Computed values

Crystal; Case; Method; Remark; Ground-state QTAIM charge of Al [e]; Final-state Bader charge of Al, including the core-hole charge [e]
amorphous Al2O3 with 7.2 F per nm²; "surface Al atom (bonded to F and 4 O, and to Cl of the adsorbate; 1.8 Å below the adsorbate-free surface's top heavy atom) beside intact adsorbed HCl, coverage 0.90 per nm²"; r2SCAN on r2SCAN+rVV10 geometries; "one small patch, and a learned potential made the glass; the surface is metastable, as it has a lower form; a bond of the surface opens"; 2.52; 2.91